DFT results

V-Mo-Mn compound VMo2Mn (space group #216) by vdW-DF3-opt2 (remark: without LO-TO splitting) => highest Γ-point phonon frequency 254 1/cm
ordered Hg0.75Zn0.25Se0.25Te0.75 (space group #25), (001) biaxial strain, ε = +0.8% by Stillinger-Weber (force field) (remark: without LO-TO splitting) => highest Γ-point phonon frequency 258 1/cm
B3Al4P3As4 (space group R3m) by PET-OMAD-S (machine-learned potential) (remark: without LO-TO splitting) => highest Γ-point phonon frequency 703 1/cm
niobium osmium antimonide (NbOsSb) (space group #216) by r2SCAN meta-GGA (remark: without LO-TO splitting) => highest Γ-point phonon frequency 198 1/cm
scandium chromium nitride (Sc2CrN3) (space group #139), lattice parameters set to Sc2TiN3 values by SevenNet-l3i5 (machine-learned potential) (remark: without LO-TO splitting) => highest Γ-point phonon frequency 586 1/cm
titanium tin sulfide (Ti2Sn3S10) (space group #164), lattice parameters set to Hf2Sn3S10 values by MACE-MPA-0+D3(BJ) (machine-learned potential) (remark: without LO-TO splitting) => highest Γ-point phonon frequency 346 1/cm
rhombohedral zinc indium sulfide, (0001) biaxial strain, ε = +0.5% by HSE06+D3 (remark: without LO-TO splitting) => highest Γ-point phonon frequency 379 1/cm
lithium tantalum sulfide (Li3TaS4) (space group #215) by DFT (PBEsol) (remark: without LO-TO splitting) => highest Γ-point phonon frequency 456 1/cm